compound  case  theory  remark  log10 of the net rate per site in s⁻¹, ignoring competing reactions (150 °C)  log10 of the net rate per site in s⁻¹, ignoring competing reactions (250 °C)  log10 of the net rate per site in s⁻¹, ignoring competing reactions (350 °C)
amorphous SiO2 with 4.1 OH per nm²  reaction O-H* + HfI4 → O-HfI3* + HI at a full inhibitor layer of acetic acid (bound by AcOH + OH* → C2H3O2* + H2O; 3.4 per nm²), 1.45 nm² cell, gas at 10 Pa  transition-state theory on ωB97M-V//r2SCAN+rVV10  not checked against measurements; a higher saddle may lie on the way; an unconfirmed saddle; one patch of a glass that a learned potential made; the slab has a lower form; with estimated vibrations  3.8  3.9  3.9
clean Ru(0001)  reaction Ru(tmm)(CO)3 → Ru(tmm)(CO)2* + CO* (Ru(tmm)(CO)3 = tricarbonyl(trimethylenemethane)ruthenium) at a full inhibitor layer of methanesulfonic acid (bound by MeSO3H → CH3SO3* + ½ H2; 5.7 per nm²), less one molecule per cell,, 1.57 nm² periodic slab, gas held at 10 Pa  transition-state theory on r2SCAN+rVV10  not checked against measurements; a structure isn't fully relaxed; a surface atom is drawn up, over an unknown barrier; from a constrained structure, not a true saddle; the final products' energy is unknown; the inhibitors move aside, over an unknown barrier; with estimated vibrations  -41.5  -33.8  -28.5
clean Cu(111)  reaction [C5H9O2]* + HfCp(NMe2)3 → NMe2* + [C5H9O2]Hf(C5H5)(NMe2)2* (HfCp(NMe2)3 = (cyclopentadienyl)tris(dimethylamido)hafnium) at a full inhibitor layer of pivalic acid (bound by tBuCOOH → C5H9O2* + ½ H2; 3.4 per nm²), 1.48 nm² periodic slab, gas held at 10 Pa  transition-state theory on optB88-vdW//r2SCAN+rVV10  not checked against measurements; a higher saddle may lie on the way; a surface atom is drawn up, over an unknown barrier; an unconfirmed saddle; with estimated vibrations  -19.6  -16.3  -14.1
β-Si3N4(0001) with 6.0 OH and 6.0 NH per nm²  reaction O-H* + Ru(tmm)(CO)3 → O-Ru(CO)3(tmm·H)* (Ru(tmm)(CO)3 = tricarbonyl(trimethylenemethane)ruthenium) at a full inhibitor layer of bis(dimethylamino)dimethylsilane (bound by SiMe2(NMe2)2 + H* → SiC4H12N* + C2H7N; 2.0 per nm²), less one molecule per cell,, 1.50 nm² cell, gas at 10 Pa  transition-state theory on optB88-vdW//r2SCAN+rVV10  not checked against measurements; the product can fall back, so it assumes a further step that takes 1 s; the slab has a lower form; with estimated vibrations  -7.2  -8.4  -9.3
a-Al2O3 slab with 7.2 surface OH per nm²  reaction [C2H5O]* + Mo(PhEt)2 → [C2H5O]Mo(PhEt)* + PhEt (Mo(PhEt)2 = bis(ethylbenzene)molybdenum) at a full inhibitor layer of ethanol (bound by EtOH + OH* → C2H5O* + H2O; 5.4 per nm²), 1.11 nm² periodic slab, gas held at 10 Pa  transition-state theory on r2SCAN+rVV10  not checked against measurements; an unconfirmed saddle; crowded by its periodic images; one patch of a glass that a learned potential made; the separated products may be too high; the slab has a lower form; with estimated vibrations  -26.9  -22.2  -19.0
bare W(110)  reaction Mo(C6H6)2 → Mo(C6H6)* + C6H6* at a full inhibitor layer of acetic acid (bound by AcOH → C2H3O2* + ½ H2; 7.4 per nm²), less one molecule per cell,, 1.48 nm² cell, gas at 10 Pa  transition-state theory on r2SCAN+rVV10  not checked against measurements; a lower path may exist; a structure isn't fully relaxed; a surface atom is drawn up, over an unknown barrier; from a constrained structure, not a true saddle; the final products' energy is unknown; the inhibitors move aside, over an unknown barrier; with estimated vibrations  -100.5  -81.6  -68.7
a-HfO2 slab with 6.7 surface OH per nm²  reaction O-H* + Hf(MeCp)2Me2 → O-Hf(MeCp)2Me* + CH4 (Hf(MeCp)2Me2 = dimethylbis(methylcyclopentadienyl)hafnium) at a full inhibitor layer of (dimethylamino)trimethylsilane (bound by SiMe3(NMe2) + H* → SiC3H9* + C2H7N; 2.5 per nm²), 1.19 nm² periodic slab, gas held at 10 Pa  transition-state theory on HSE06-D3(BJ)//r2SCAN+rVV10  not checked against measurements; a surface atom is drawn up, over an unknown barrier; an unconfirmed saddle; one patch of a glass that a learned potential made; with estimated vibrations  -22.4  -18.8  -16.3
clean Mo(110)  reaction Mo(CO)6 → Mo(CO)5* + CO* at a full inhibitor layer of pyridine (bound by pyridine → C5H4N* + ½ H2; 4.6 per nm²), less one molecule per cell,, 1.54 nm² periodic slab, gas held at 10 Pa  transition-state theory on rev-vdW-DF2//r2SCAN+rVV10  not checked against measurements; from a constrained structure, not a true saddle; the rate leaves out the wait in a deeper state, so may be far too fast; the top may be a constrained point on the way into the layer; with estimated vibrations  -0.4  -0.7  -0.8
clean TiN (100) facet  reaction [C5H7O2]* + Mo(NMe2)4 → NMe2* + [C5H7O2]Mo(NMe2)3* (Mo(NMe2)4 = tetrakis(dimethylamido)molybdenum) at a full inhibitor layer of acetylacetone (enol) (bound by Hacac → C5H7O2* + ½ H2; 3.4 per nm²), 1.78 nm² periodic slab, gas held at 10 Pa  transition-state theory on optB88-vdW//r2SCAN+rVV10  not checked against measurements; a structure isn't fully relaxed; from a constrained structure, not a true saddle; its electronic state is in doubt; the final products' energy is unknown; with estimated vibrations  -49.2  -41.1  -35.6